DFT results

Tricarbonyl(trimethylenemethane)ruthenium adsorbed on a full inhibitor layer of benzotriazole (bound by benzotriazole + NH2* → C6H4N3* + NH3; 3.4 per nm²) on NH₂/NH-terminated amorphous Si₃N₄ (4.3 NH₂/nm², 4.3 NH/nm²) (1.16 nm² periodic slab model) was studied in rev-vdW-DF2//r2SCAN+rVV10 (remark: not checked against measurements; one patch of a glass that a learned potential made; the slab has a lower form), where its molecular E_ads, negative for exothermic adsorption equals -0.51 eV.
interstitial oxygen in amorphous indium gallium zinc oxide (In:Ga:Zn = 3:2:1) (at a site where it rests at charge 0 as a peroxide ion, with O bonded to Ga at 1.93 Å, In at 2.28 Å, and O bonded to In at 2.25 Å) was studied in r²SCAN (remark: a learned potential made the glass; not checked against measurements, and a related check on crystals missed; a single hole may be bound too weakly; one site in one model; includes a lasting rearrangement of the glass; a lower form of another sort isn't counted), where its trap depth E_c − E_t (0/-1) equals -0.13 eV and its trap level E_t − E_v (0/-1) equals 1.57 eV.
The reaction Hf(OtBu)4 → C16H35HfO4* + H* (by C-H scission; Hf(OtBu)4 = tetrakis(tert-butoxo)hafnium) at a full inhibitor layer of bis(dimethylamino)dimethylsilane (bound by SiMe2(NMe2)2 → SiC6H17N2* + ½ H2; 1.9 per nm²), less one molecule per cell, on bare Ru(0001) (1.57 nm² cell, gas at 10 Pa) was studied in transition-state theory on rev-vdW-DF2//r2SCAN+rVV10 (remark: not checked against measurements; assumes that the H is carried off; with estimated vibrations), where its log10(r_net / s⁻¹) per site at 150 °C, competing reactions neglected equals 0.9, its log10(r_net / s⁻¹) per site at 250 °C, competing reactions neglected equals -0.4 and its log10(r_net / s⁻¹) per site at 350 °C, competing reactions neglected equals -1.2.
gaseous Sb(SiMe3)3 (name: tris(trimethylsilyl)antimony) was studied in ωB97X-D3(BJ), where its q_Hirshfeld(Sb) equals -0.11 e and its Hirshfeld charge on each trimethylsilyl ligand equals 0.04 e.
Within r²SCAN, an O atom (bonded to 1 In and 2 Ga; 3.53 Å from the defect) at an O vacancy (charge 0; the missing O was bonded to 1 Ga and 3 Zn; nearest metals Zn at 1.5 Å, Zn at 1.6 Å, Zn at 1.6 Å, Ga at 2.7 Å and In at 3.5 Å) in amorphous oxide with a metal composition of In:Ga:Zn = 1:2:1 (remark: such values missed their lab check; a learned potential made the glass) is found to have a NQCC C_Q for ¹⁷O of 6.12 MHz and an electric field gradient asymmetry parameter of 0.35.
LuPdIn [P-62m] was studied in r²SCAN (remark: not checked against measurements), where its Lu s contribution to the projected density of states at the Fermi level equals 4 %, its percentage Lu p character of the projected density of states at the Fermi level equals 2 %, its Lu-d fraction of the projected DOS at the Fermi energy equals 46 %, its Pd s contribution to the projected density of states at the Fermi level equals 1 %, its percentage Pd p character of the projected density of states at the Fermi level equals 4 % and its Pd-d fraction of the projected DOS at the Fermi energy equals 9 %.
Within optB88-vdW//r2SCAN+rVV10, H2O adsorbed on a full inhibitor layer of bis(dimethylamino)dimethylsilane (bound by SiMe2(NMe2)2 + H* → SiC4H12N* + C2H7N; 1.4 per nm²) on Cu₂O(100) slab with 5.6 bridge-bonded OH per nm² (native Cu oxide model) (1.43 nm² periodic slab model) (remark: r2SCAN+rVV10 missed its lab check on layers' densities and losses) is found to have a molecular E_ads, negative for exothermic adsorption of -0.59 eV.
adsorbed CO on Sc–Si-terminated ScSi(010) (lattice constants ordered c < a < b) was studied in RPBE//rev-vdW-DF2 (remark: the same calculation in rev-vdW-DF2 missed its lab check; the program warned about an electronic state), where its adsorption energy E_ads (negative = bound) equals -1.16 eV and its ΔE_f (vs. CH₄(g), H₂O(g), H₂(g)) equals 1.56 eV.